Simulation summary

In the lab, GaS (P63/mmc) shows an ionisation energy of 6.5 eV. r2SCAN+rVV10 gives a 2D sheet of beta-GaS (space group P63/mmc, #194) (3-layer slab) an ionization potential of 6.09 eV. Experiment gives BN (cubic, F-43m) an electron affinity of -0.3 eV. HSE06@PBE predicts that wurtzite BN(10-10) surface (4.4 Å thick) has an EA of 1.03 eV.